DFT results

single cobalt atom on the (100) face of gold by r2SCAN+rVV10 -> d_min(adatom–Au) at the saddle point of the lowest-energy hopping path 2.45 Å, Δz from the clean surface's topmost atom, at the saddle point of the hop with the lowest activation energy 1.83 Å, q_Bader at the saddle point of the easiest hop 0.47 e, unsigned Hirshfeld spin moment of the adatom in the transition state for the easiest hop 2.24 Bohr magnetons